{"formula": "YHBrI", "sg": "P63mc", "case": "+2% uniaxial strain along [0001], other dimensions held", "xc": "PET-OMAD-S+D3(BJ) (machine-learned potential)", "lowest optical phonon at the zone centre (negative if imaginary) [cm⁻¹]": 20.41}